- SnS (P-6m2): r2SCAN meta-GGA density of states within about 0.2 eV of the Fermi level 0.200 states/eV per atom, mean Fermi velocity 7.399 10⁵ m/s